First-principles data

When hexagonal Ge$_3$Si$_3$N$_8$ in #174 is calculated with DFT-HSE06, the calculated band gap is 4.76 eV. We ran DFT (LDA) on Hf2ZrTiO8 in P-42m and found that its calculated band gap is 3.28 eV. When monoclinic Hf$_4$Zr$_2$C$_3$N$_3$ in #8 (+2.4% biaxial strain parallel to (010), zero out-of-plane strain) is calculated with RPBE, the calculated band gap is 0.00 eV. We ran MS2 on rhombohedral Cu$_3$Co$_3$O$_8$ in #166 and found that its calculated band gap is 0.00 eV. When a sheet of SnCdSe2 (on the lattice of SnHgSe2) is calculated with DFT-r2SCAN, the calculated band gap is 1.93 eV. We ran HSE06@PBE on trigonal Tl$_2$LiInCl$_6$ in #164 (+2% strain along the [0001] axis, no transverse cell relaxation) and found that its calculated band gap is 4.87 eV. We ran DFT-PBE on Li2BiPF12 in P-1 and found that its calculated band gap is 2.54 eV. We ran DFT-PBEsol on Ba3HfTi2O9 in Amm2 and found that its calculated band gap is 2.55 eV. When rhombohedral MgCdTe$_2$ in #160 (-3% biaxial strain parallel to (0001), zero out-of-plane strain) is calculated with DFT-PBE, the calculated band gap is 1.54 eV. We ran DFT (LDA) on rhombohedral SbAlNP in #160 and found that its calculated band gap is 0.00 eV. When MoTaNbC3 in P3m1 is calculated with TPSS, the calculated band gap is 0.00 eV. When MnAg in R-3m is calculated with DFT-PBEsol (remark: not the ground state), the calculated band gap is 0.00 eV.